ωB97M-V//ωB97X-D3(BJ) gives the gas-phase ion-pair formation e⁻ + MeNHNH2 → NHMe⁺ (rearranged) + NH2⁻ + e⁻ (parent molecule: methylhydrazine) (remark: not checked against measurements) a thermodynamic energy threshold E_thr at 0 K of 7.98 eV.
ωB97M-V/SMD//B3LYP-D4 predicts that the aqueous cleavage of the Si-H bond of Si(SiH3)(CH3)(OH)-H (a cluster model of silicon with carbon) by water (3 additional explicit water molecules, pure water, associative mechanism) (remark: this method missed its lab check) has a gas-phase electronic term ΔE‡_gas of the Gibbs energy of activation at 25 °C of 133.0 kJ mol⁻¹, a solvation part of ΔG_act (continuum model, T = 25 °C) of -52.6 kJ mol⁻¹, a ΔZPE‡ at 25 °C of -5.9 kJ mol⁻¹, a thermal enthalpy term ΔH‡_therm of the Gibbs energy of activation at 25 °C of -3.6 kJ mol⁻¹ and an entropic contribution (−TΔS‡) to the Gibbs free energy of activation at 25 °C of 49.2 kJ mol⁻¹.
r2SCAN gives the non-polar Pbcn phase of HfO2 with 3.12% of the cations replaced by Al and 3.12% by Nb (zero external stress, random alloy modelled by one Hf30AlNbO64 SQS) (remark: not checked against measurements) a relative energy (polar Pca2_1 phase = 0) of -0.4 meV per formula unit.
rev-vdW-DF2 gives Ru(C2H5)Cp(CO)2 adsorbed on Ru(0001) precovered with 7.5 O per nm² (simulation cell of 1.59 nm² in the surface plane) (remark: an adsorbed state may be short-lived) a net atoms-in-molecules (AIM) charge of the adsorbate of -0.48 e, a work-function difference between the surface with and without the adsorbate of -1.17 eV and a highest adsorbate normal-mode frequency (harmonic approximation) of 3171 1/cm.
r²SCAN+rVV10//PBE0-D3(BJ) gives the gas-phase reaction BH2OH → BH2O + H (remark: not checked against measurements) an enthalpy of reaction at 298 K of 387.5 kJ mol⁻¹.
r2SCAN predicts that an O atom (bonded to 2 In and 1 Ga; 3.10 Å from the defect) at interstitial H (charge -1; as H on metal; nearest metals Ga at 1.6 Å, In at 1.9 Å, Ga at 2.7 Å, In at 2.9 Å and Ga at 3.0 Å) in amorphous InGaO_x (In/Ga = 1/1) (remark: such values missed their lab check; a learned potential made the glass; usually not the lowest form at this charge) has an oxygen-17 quadrupolar coupling C_Q of 4.94 MHz and an EFG asymmetry parameter η of 0.83.
r²SCAN+rVV10 gives a C atom (in C6H6N; bonded to H and 2 C, and to 2 Mo of the surface; one of 2 alike) of the adsorbed product of the step aniline → NHPh* + H* (aniline dissociates at a bond to H) on bare Mo(110) slab (surface concentration Γ = 0.89 nm⁻²) (remark: the product may have lower forms) an interatomic distance between bonded C and H atoms of 1.09 angstrom, a shortest C-C bond distance of 1.43 angstrom, a C-C bond length (max) of 1.45 angstrom, a closest C–Mo contact distance to the surface of 2.53 angstrom, a maximum bond length r_max(C–Mo_surf) of 2.64 angstrom and a z − z(top heavy atom of the adsorbate-free surface) of 2.3 angstrom.
r2SCAN predicts that an excess chlorine atom in a-Ta4N5 (in one cell, at the most stable site, with nearby atoms Ta 2.52, Ta 2.54, N 2.65, N 2.65, N 2.73, Ta 2.73, Ta 2.96, Ta 3.17, Ta 3.20 Å away) (remark: a most stable site has a host atom moved to another place, and a lower one may have been missed; a learned potential made the glass) has a vibration frequency of the softest of the three chlorine modes in a static host of 179 1/cm, a partial-Hessian vibrational frequency (only the Cl atom displaced, middle of three modes) of 299 1/cm and a frequency of the highest of three localized Cl vibrations with the host held fixed of 330 1/cm.
r²SCAN on r²SCAN+rVV10 geometries predicts that the reaction Si-C + HF → Si-F + H-C of one molecule with one Si-C bond in amorphous SiBCN with 8% H (modelled as Si28B24N54C8H10) (at one 2.01 Å bond picked as typical, with the attacked Si bonded to 2 N and 2 C, and the leaving C to 4 Si at angles of 91°, 115° and 117° to the bond) (remark: the same calculation in r2SCAN+rVV10 missed its lab check on reaction energies; the glass is a bond-switching model; this glass's gap and easiest reactions may be those of defects; the molecule splits at another bond first) has an overall reaction energy from the free gas molecule and guest-free glass to the product (negative if downhill) of 0.45 eV.
harmonic transition-state theory on RPBE//rev-vdW-DF2 gives F* + NH3* → HF* + NH2* on Ru/Si-terminated CsCl-type RuSi(110) a 200 °C forward rate constant per site at unit coverages, log10(k/s⁻¹) of -1.4, a 300 °C forward rate constant per site at unit coverages, log10(k/s⁻¹) of 1.1, a 400 °C forward rate constant per site at unit coverages, log10(k/s⁻¹) of 2.8 and a log10 of the backward rate constant in site⁻¹ s⁻¹ at 300 °C and unit coverages of 10.7.
detailed balance with unit sticking on RPBE//rev-vdW-DF2 gives AlBr2Cl adsorbed on Al-terminated Al3Ti(110) (remark: the same calculation in rev-vdW-DF2 missed its lab check on binding energies) a log10(k_d/s⁻¹) for desorption at 200 °C of 4.5, a log10(k_d/s⁻¹) for desorption at 300 °C of 6.7 and a log10(k_d/s⁻¹) for desorption at 400 °C of 8.1.
r²SCAN+rVV10//rev-vdW-DF2 predicts that the reaction cyclo[CCCH2CHCHCCHCH]* → cyclo[CCCH2CHCCCHCH]* + H* on Al/Ir-terminated IrAl(110) (remark: the same calculation in rev-vdW-DF2 missed its lab check) has an E_a from the adsorbed reactant of 1.11 eV.